First-principles data

monoclinic Zr3Au2Al4 in C2/m, No. 12 by r2SCAN -> ωp 3.26 eV, Fermi velocity vF (rms) 4.05 ×10⁵ m/s, electrical resistivity times electron MFP 19.7 ×10⁻¹⁶ Ω m², lowest plasma frequency ωp 2.68 eV, highest plasma frequency ωp in any direction 4.10 eV, resistivity × MFP along the best axis 14.2 ×10⁻¹⁶ Ω m²
orthorhombic Y6Pt5Au in Cmmm, No. 65 by r2SCAN -> ωp 6.16 eV, Fermi velocity vF (rms) 7.60 ×10⁵ m/s, electrical resistivity times electron MFP 10.1 ×10⁻¹⁶ Ω m², lowest plasma frequency ωp 6.03 eV, highest plasma frequency ωp in any direction 6.25 eV, resistivity × MFP along the best axis 9.85 ×10⁻¹⁶ Ω m²
triclinic Cr4Rh7Pt in P-1, No. 2 by r2SCAN -> ωp 3.47 eV, Fermi velocity vF (rms) 2.75 ×10⁵ m/s, electrical resistivity times electron MFP 12.5 ×10⁻¹⁶ Ω m², lowest plasma frequency ωp 2.27 eV, highest plasma frequency ωp in any direction 4.31 eV, resistivity × MFP along the best axis 9.18 ×10⁻¹⁶ Ω m²
orthorhombic Ce2Zn5Pb in Cmcm, No. 63 by r2SCAN -> ωp 2.38 eV, Fermi velocity vF (rms) 2.96 ×10⁵ m/s, electrical resistivity times electron MFP 30.3 ×10⁻¹⁶ Ω m², lowest plasma frequency ωp 1.35 eV, highest plasma frequency ωp in any direction 3.41 eV, resistivity × MFP along the best axis 16.2 ×10⁻¹⁶ Ω m²
orthorhombic Y2Pd3Sn5 in Cmc2_1, No. 36 by r2SCAN -> ωp 2.25 eV, Fermi velocity vF (rms) 3.09 ×10⁵ m/s, electrical resistivity times electron MFP 34.9 ×10⁻¹⁶ Ω m², lowest plasma frequency ωp 1.56 eV, highest plasma frequency ωp in any direction 2.64 eV, resistivity × MFP along the best axis 28.1 ×10⁻¹⁶ Ω m²
trigonal Ca3Pt2 in P-3m1, No. 164 by r2SCAN -> ωp 3.16 eV, Fermi velocity vF (rms) 5.19 ×10⁵ m/s, electrical resistivity times electron MFP 26.0 ×10⁻¹⁶ Ω m², lowest plasma frequency ωp 3.02 eV, highest plasma frequency ωp in any direction 3.43 eV, resistivity × MFP along the best axis 21.9 ×10⁻¹⁶ Ω m²
rhombohedral Sr3CaY3Te8 in R-3m, No. 166 by r²SCAN+rVV10 -> ωp 2.23 eV, Fermi velocity vF (rms) 5.26 ×10⁵ m/s, electrical resistivity times electron MFP 52.3 ×10⁻¹⁶ Ω m², lowest plasma frequency ωp 2.12 eV, highest plasma frequency ωp in any direction 2.29 eV, resistivity × MFP along the best axis 50.5 ×10⁻¹⁶ Ω m²
Sr3Rh4Ga4 in I-43m by r2SCAN -> ωp 2.26 eV, Fermi velocity vF (rms) 3.11 ×10⁵ m/s, electrical resistivity times electron MFP 32.8 ×10⁻¹⁶ Ω m²